DFT results

With r²SCAN on HSE06 geometries, we obtain for the W interstitial in 4H-SiC (4H polytype, charge +3, spin 1/2, about Cs symmetry, nucleus: C with 4 Si at 1.77 to 1.90 Å, 4.09 Å from the atom with the most spin, mean of 2 alike) a N↑ − N↓ in the atom's Voronoi cell of 0.014 electrons.
Calculations on Ga on Si's site next to a vacancy of Si in diamond cubic Si (space group Fd-3m) (charge 0, spin 1/2, about Cs symmetry, nucleus: Si with 3 Si at 2.34 to 2.35 Å, with the most spin) with DD-PBE0 on HSE06 geometries yield a N↑ − N↓ in the atom's Voronoi cell of 0.467 electrons.
With HSE06, we obtain for Hf-site Zr in m-HfO2 (charge -1, spin 1/2, about C1 symmetry, nucleus: Hf with 7 O at 2.04 to 2.26 Å, 3.41 Å from the atom with the most spin) a N↑ − N↓ in the atom's Voronoi cell of 0.005 electrons and a d-projected spin magnetization within the atom's PAW sphere of 0.004 electrons.
With r²SCAN on HSE06 geometries, we obtain for the C interstitial in beta-Si3N4 (charge 0, spin 1, about Cs symmetry, nucleus: Si with 4 N at 1.72 to 1.74 Å, 3.3 Å from the atom with the most spin, mean of 2 alike) a N↑ − N↓ in the atom's Voronoi cell of 0.001 electrons.
Calculations on O-site C in α-quartz SiO2 (space group P3_221, No. 154) (charge +1, spin 1/2, about C1 symmetry, nucleus: C with 1 O at 1.38 Å and 2 Si at 1.84 to 1.85 Å, part of the defect and with the most spin) with r²SCAN on HSE06 geometries (remark: this charge is never the stable one) yield a N↑ − N↓ in the atom's Voronoi cell of 0.722 electrons.